First-principles data

LDA run on Au3Ag in R-3m, no. 166 (remark: doubtful) finished: DOS within ~0.4 eV of EF = 0.353 states/eV per atom
PBE run on HfTiS4 in Pc, no. 7 finished: electron effective mass = 0.87 m_0
PBE run on Sn2SSe in Pmn21 finished: calculated smallest direct gap = 1.003 eV
SCAN run on CuAsN2 in I-42d, (110) surface, 8.0 Å film finished: workfunction = 5.27 eV